A Zn atom (bonded to 4 O; 3.92 Å from the defect) at an O vacancy holding one H (charge -1; as H on metal; the missing O was bonded to 1 In, 2 Ga and 1 Zn; nearest metals Zn at 1.5 Å, Ga at 1.8 Å, Ga at 2.1 Å, Zn at 2.6 Å and In at 3.6 Å) in amorphous phase of In-Ga-Zn-O with 2:3:1 cation stoichiometry was studied in HSE06 on r²SCAN geometries (remark: such values missed their lab check; a learned potential made the glass; metals trap two of the electrons, and in HSE06 such forms are almost never as stable as charge +1), where its quadrupole coupling C_Q of ⁶⁷Zn equals 18.3 MHz.

A Zn atom (with a share of the trapped electrons; neighbours O at 1.98, 1.99 and 2.06 Å; nearest metal Zn at 2.51 Å; 1.91 Å from the defect) at an O vacancy (charge 0; the missing O was bonded to 4 Zn; nearest metals Zn at 1.5 Å, Zn at 1.9 Å, Zn at 2.2 Å, Zn at 2.3 Å and Zn at 3.3 Å) in amorphous In-Zn oxide (In:Zn = 1:3) was studied in DFT (r2SCAN) (remark: such values missed their lab check; a learned potential made the glass; includes a lasting rearrangement of the glass), where its quadrupole coupling C_Q of ⁶⁷Zn equals 17.4 MHz and its field-gradient asymmetry η equals 0.31.

Within DFT (r2SCAN), a Zn atom (bonded to 4 O; 2.77 Å from the defect) at an O vacancy (charge +2; the missing O was bonded to 1 Ga and 2 Zn; nearest metals Zn at 1.9 Å, Ga at 2.1 Å, Zn at 2.6 Å, Zn at 2.8 Å and Zn at 3.3 Å) in amorphous InGaZnO4 (a-InGaZnO4) (remark: such values missed their lab check; a learned potential made the glass) is found to have a quadrupole coupling C_Q of ⁶⁷Zn of 11.1 MHz and a field-gradient asymmetry η of 0.59.

A Zn atom (bonded to 4 O; 2.69 Å from the defect) at an O vacancy (charge 0; the missing O was bonded to 2 In and 2 Zn; nearest metals In at 1.3 Å, In at 1.8 Å, Zn at 2.3 Å, Zn at 2.7 Å and Ga at 3.5 Å) in amorphous phase of In-Ga-Zn-O with 2:1:1 cation stoichiometry was studied in DFT (r2SCAN) (remark: such values missed their lab check; a learned potential made the glass; includes a lasting rearrangement of the glass), where its quadrupole coupling C_Q of ⁶⁷Zn equals 33.4 MHz and its field-gradient asymmetry η equals 0.24.

Within HSE06 on r²SCAN geometries, a Zn atom (bonded to 5 O; to 4 O without the defect; 2.60 Å from the defect) at interstitial H (charge -1; as a hydroxyl; nearest metals Zn at 2.4 Å, Zn at 2.4 Å, Zn at 2.6 Å, Ga at 2.7 Å and Ga at 2.8 Å) in amorphous phase of In-Ga-Zn-O with 1:3:6 cation stoichiometry (remark: such values missed their lab check; a learned potential made the glass; metals trap two of the electrons, and in HSE06 such forms are almost never as stable as charge +1; includes a lasting rearrangement of the glass) is found to have a quadrupole coupling C_Q of ⁶⁷Zn of -12.2 MHz.

Within DFT (r2SCAN), a Zn atom (bonded to 4 O; 3.85 Å from the defect) at interstitial H (charge -1; as a hydroxyl; nearest metals In at 2.5 Å, In at 2.6 Å, In at 2.6 Å, In at 2.7 Å and Zn at 3.4 Å) in amorphous phase of In-Ga-Zn-O with 5:1:3 cation stoichiometry (remark: such values missed their lab check; a learned potential made the glass; it may ionize in a larger cell; metals trap two of the electrons, and in HSE06 such forms are almost never as stable as charge +1; includes a lasting rearrangement of the glass) is found to have a quadrupole coupling C_Q of ⁶⁷Zn of -21.6 MHz and a field-gradient asymmetry η of 0.42.

Within LAK on r²SCAN geometries, a Zn atom (bonded to 5 O at 1.97 to 2.19 Å) in amorphous phase of In-Ga-Zn-O with 2:2:1 cation stoichiometry (melt-quench model no. 6, without defects) (remark: such values missed their lab check; a learned potential made the glass) is found to have a quadrupole coupling C_Q of ⁶⁷Zn of -9.7 MHz.

A Zn atom (with a share of the trapped electrons; neighbours O at 1.93, 1.94 and 2.04 Å; nearest metal In at 2.82 Å; 1.92 Å from the defect) at an O vacancy (charge 0; the missing O was bonded to 3 In and 1 Zn; nearest metals Zn at 1.9 Å, In at 2.1 Å, In at 2.2 Å, In at 2.7 Å and Zn at 3.3 Å) in amorphous In-Zn mixed oxide with a molar In-to-Zn ratio of 1:1 was studied in HSE06 on r²SCAN geometries (remark: such values missed their lab check; a learned potential made the glass; the structure isn't a minimum in HSE06; it may ionize in a larger cell), where its quadrupole coupling C_Q of ⁶⁷Zn equals 29.9 MHz and its field-gradient asymmetry η equals 0.42.

A Zn atom (bonded to 4 O; 3.82 Å from the defect) at interstitial H (charge +1; as a hydroxyl; nearest metals Ga at 2.4 Å, Zn at 2.4 Å, Zn at 2.4 Å, Zn at 2.7 Å and Zn at 2.9 Å) in amorphous Ga-Zn mixed oxide with a molar Ga-to-Zn ratio of 1:2 was studied in DFT (r2SCAN) (remark: such values missed their lab check; a learned potential made the glass; includes a lasting rearrangement of the glass), where its quadrupole coupling C_Q of ⁶⁷Zn equals 30.0 MHz and its field-gradient asymmetry η equals 0.34.

A Zn atom (bonded to 4 O; 2.89 Å from the defect) at interstitial H (charge -1; as H on metal; nearest metals In at 1.9 Å, In at 2.0 Å, In at 2.7 Å, Zn at 2.9 Å and In at 3.2 Å) in amorphous In-Ga-Zn oxide (In:Ga:Zn = 3:1:1) was studied in HSE06 on r²SCAN geometries (remark: such values missed their lab check; a learned potential made the glass; usually not the lowest form at this charge; includes a lasting rearrangement of the glass), where its quadrupole coupling C_Q of ⁶⁷Zn equals 16.5 MHz.

A Zn atom (bonded to 5 O; 2.82 Å from the defect) at interstitial H (charge -1; as a hydroxyl; nearest metals Zn at 2.3 Å, In at 2.5 Å, In at 2.8 Å, Zn at 2.8 Å and Ga at 3.1 Å) in amorphous phase of In-Ga-Zn-O with 1:1:2 cation stoichiometry was studied in HSE06 on r²SCAN geometries (remark: such values missed their lab check; a learned potential made the glass; it may ionize in a larger cell; metals trap two of the electrons, and in HSE06 such forms are almost never as stable as charge +1; includes a lasting rearrangement of the glass), where its quadrupole coupling C_Q of ⁶⁷Zn equals 16.3 MHz.

A Zn atom (bonded to 4 O; 3.31 Å from the defect) at an O vacancy holding one H (charge -1; as H on metal; the missing O was bonded to 3 In; nearest metals In at 1.5 Å, In at 2.2 Å, Ga at 2.5 Å, In at 2.7 Å and In at 3.5 Å) in amorphous phase of In-Ga-Zn-O with 3:1:2 cation stoichiometry was studied in DFT (r2SCAN) (remark: such values missed their lab check; a learned potential made the glass; it may ionize in a larger cell; metals trap two of the electrons, and in HSE06 such forms are almost never as stable as charge +1; includes a lasting rearrangement of the glass), where its quadrupole coupling C_Q of ⁶⁷Zn equals -27.7 MHz and its field-gradient asymmetry η equals 0.28.

Within HSE06 on r²SCAN geometries, a Zn atom (bonded to 4 O at 1.88 to 2.17 Å) in amorphous Ga-Zn oxide (Ga:Zn = 1:5) (defect-free, quenched sample 1) (remark: such values missed their lab check; a learned potential made the glass) is found to have a quadrupole coupling C_Q of ⁶⁷Zn of 27.7 MHz.

A Zn atom (bonded to 4 O; 3.78 Å from the defect) at interstitial H (charge -1; as H on metal; nearest metals Zn at 1.7 Å, Zn at 1.8 Å, In at 2.1 Å, Zn at 3.1 Å and Zn at 3.7 Å) in amorphous In-Zn oxide (In:Zn = 1:2) was studied in DFT (r2SCAN) (remark: such values missed their lab check; a learned potential made the glass; usually not the lowest form at this charge), where its quadrupole coupling C_Q of ⁶⁷Zn equals -13.0 MHz and its field-gradient asymmetry η equals 0.72.

Within LAK on r²SCAN geometries, a Zn atom (bonded to 5 O at 1.96 to 2.07 Å) in amorphous In-Zn mixed oxide with a molar In-to-Zn ratio of 2:1 (melt-quench model no. 2, without defects) (remark: such values missed their lab check; a learned potential made the glass) is found to have a quadrupole coupling C_Q of ⁶⁷Zn of -11.4 MHz.

A Zn atom (bonded to 4 O at 1.91 to 2.12 Å) in amorphous In-Zn oxide (In:Zn = 1:5) (defect-free, quenched sample 2) was studied in HSE06 on r²SCAN geometries (remark: such values missed their lab check; a learned potential made the glass), where its quadrupole coupling C_Q of ⁶⁷Zn equals 27.0 MHz.

A Zn atom (bonded to 3 O; to 4 O without the defect; 1.51 Å from the defect) at an O vacancy (charge 0; the missing O was bonded to 1 In and 3 Zn; nearest metals Zn at 1.5 Å, Zn at 1.6 Å, In at 2.0 Å, Zn at 3.1 Å and Ga at 3.6 Å) in amorphous phase of In-Ga-Zn-O with 2:1:2 cation stoichiometry was studied in DFT (r2SCAN) (remark: such values missed their lab check; a learned potential made the glass), where its quadrupole coupling C_Q of ⁶⁷Zn equals 16.4 MHz and its field-gradient asymmetry η equals 0.75.

Within DFT (r2SCAN), a Zn atom (bonded to 3 O at 1.80 to 1.97 Å) in amorphous phase of In-Ga-Zn-O with 4:2:3 cation stoichiometry (melt-quench model no. 1, without defects) (remark: such values missed their lab check; a learned potential made the glass) is found to have a quadrupole coupling C_Q of ⁶⁷Zn of 51.3 MHz and a field-gradient asymmetry η of 0.76.

A Zn atom (bonded to 4 O and 2 H; to 4 O without the defect; 1.79 Å from the defect) at an O vacancy holding two H (charge 0; as two H on metals; the missing O was bonded to 2 Ga and 1 Zn; nearest metals Zn at 1.9 Å, Ga at 1.9 Å, Ga at 2.1 Å, Ga at 3.0 Å and Ga at 3.1 Å) in amorphous phase of In-Ga-Zn-O with 1:1:4 cation stoichiometry was studied in DFT (r2SCAN) (remark: such values missed their lab check; a learned potential made the glass; includes a lasting rearrangement of the glass), where its quadrupole coupling C_Q of ⁶⁷Zn equals 10.7 MHz and its field-gradient asymmetry η equals 0.77.

A Zn atom (bonded to 4 O at 1.94 to 2.17 Å) in amorphous phase of In-Ga-Zn-O with 1:3:2 cation stoichiometry (melt-quench model no. 2, without defects) was studied in LAK on r²SCAN geometries (remark: such values missed their lab check; a learned potential made the glass), where its quadrupole coupling C_Q of ⁶⁷Zn equals 33.0 MHz.

A Zn atom (bonded to 4 O; to 5 O without the defect; 2.43 Å from the defect) at interstitial H (charge +1; as a hydroxyl; nearest metals Zn at 2.2 Å, Zn at 2.4 Å, Zn at 2.5 Å, Ga at 2.7 Å and Zn at 2.9 Å) in amorphous Ga-Zn mixed oxide with a molar Ga-to-Zn ratio of 2:1 was studied in LAK on r²SCAN geometries (remark: such values missed their lab check; a learned potential made the glass), where its quadrupole coupling C_Q of ⁶⁷Zn equals -21.7 MHz.

Within LAK on r²SCAN geometries, a Zn atom (bonded to 4 O; 3.99 Å from the defect) at an O vacancy holding two H (charge 0; as two H on metals; the missing O was bonded to 2 In and 1 Zn; nearest metals In at 2.0 Å, Zn at 2.3 Å, In at 2.4 Å, Ga at 2.8 Å and Ga at 3.4 Å) in amorphous phase of In-Ga-Zn-O with 3:2:1 cation stoichiometry (remark: such values missed their lab check; a learned potential made the glass) is found to have a quadrupole coupling C_Q of ⁶⁷Zn of 26.0 MHz.